Task: estimate the r2SCAN ΔSCF on r2SCAN+rVV10 geometries result for a Br atom (in Br2Sb; bonded to Sb; one of 2 alike) of the adsorbed product of the step O-H* + SbBr3 → O-SbBr2* + HBr on α-cristobalite SiO2(101) with 4.9 single silanols per nm² (coverage 0.61 per nm²) (remark: not checked against measurements; the product may have lower forms; less sure, as electrons probably drifted into a level that the hole pulls down).
Answer: core-level Br 3d5/2 binding-energy shift (relative to Br bonded to Sb in gaseous SbBr3) -0.95 eV and final-state (screening) part of the Br 3d5/2 shift (relative to Br bonded to Sb in gaseous SbBr3) -0.55 eV

Q: What does r2SCAN ΔSCF on r2SCAN+rVV10 geometries give for a Br atom (in Br3Si; bonded to Si, and to Hf of the surface; one of 2 alike) of reacted SiBr4 (split into Br3Si (on Hf and O) and Br (on Hf)) on hydroxylated monoclinic HfO2(-111), with 2.3 terminal OH and 2.3 bridging OH per nm² (coverage 0.76 per nm²) (remark: not checked against measurements; other products may be lower)?
A: The core-level Br 3d5/2 binding-energy shift (relative to Br bonded to Si in gaseous SiBr4) is -1.84 eV, the initial-state part of the Br 3d5/2 shift (relative to Br bonded to Si in gaseous SiBr4) is -0.52 eV and the final-state (screening) part of the Br 3d5/2 shift (relative to Br bonded to Si in gaseous SiBr4) is -1.32 eV.